Simulation summary

r²SCAN gives PtN2 (Pa-3) (+0.8% (001) biaxial strain) a total (electronic + ionic) dielectric constant of 20.3.
TASK predicts that ordered In0.2Ga0.8Sb (Imm2) has a calculated direct gap E_g,dir of 0.524 eV.
LDA predicts that LiSiNO (R3m) (remark: doubtful: it includes the strain energy of another functional's geometry) has a ΔH_f of -2.11 eV per atom.
optB88-vdW predicts that BaPtInSn2 (Imm2) has an atomic volume of 27.6 Å^3/atom.
MEAM (force field) gives L10 CoPt (P4/mmm) (-2% uniaxial strain along [001]) a minimum optical phonon frequency ω_min at the Γ point (imaginary modes negative) of 182.8 cm^-1.
optB88-vdW predicts that CrReFeAl (Pmmm) (remark: doubtful: it includes the strain energy of another functional's geometry) has a mixing energy relative to Cr2FeAl and Re2FeAl in the Pmmm structure of -5.819 meV/atom.
rev-vdW-DF2 gives BaHfS3 (C2/m) a calculated direct gap E_g,dir of 0.370 eV.
r²SCAN gives CsGeFBr2 (P2_1/m) (remark: doubtful) a m_e* of 0.58 m₀.